Calculated properties

orthorhombic TaNb$_{3}$N$_{4}$(100) in No. 44, 4.4 Å thick film
functional: LDA
density of states within about 0.2 eV of the Fermi energy: 0.799 states/eV per atom